Si grown at 750 °C and doped with B to 10^17.9 cm⁻³ by our DFT code (r2SCAN) -> decimal logarithm of the hole number density per cubic centimetre 17.85, acceptor depth 0.0274 eV, supersaturation (μ − μ_sat) -0.343 eV
ZnTe, doped with 10^17 cm⁻³ As, grown at 1000 °C with anion share 0.2 by our DFT code (r2SCAN) -> decimal logarithm of the hole number density per cubic centimetre 18.08, acceptor depth 0.0447 eV, decimal logarithm of the solubility in atoms per cubic centimetre 20.50, supersaturation (μ − μ_sat) -1.51 eV
SnSe, doped with 10^19.63 cm⁻³ Na, grown at 700 °C with anion share 1 by our DFT code (r2SCAN) -> decimal logarithm of the hole number density per cubic centimetre 20.42, common logarithm of the compensating charge per cubic centimetre 15.82, decimal logarithm of the solubility in atoms per cubic centimetre 20.67, supersaturation (μ − μ_sat) -0.302 eV
AlSb–GaSb alloy (4% GaSb) doped with Zn to 10^18.5 cm⁻³, grown at 530 °C, anion share 0.5 and a hydrogen partial pressure of 10^−3 bar, with a post-growth anneal at 350 °C by VASP (PBEsol) -> decimal logarithm of the hole number density per cubic centimetre 18.50, acceptor depth 0.0295 eV, common logarithm of the compensating charge per cubic centimetre 12.62, supersaturation (μ − μ_sat) -0.550 eV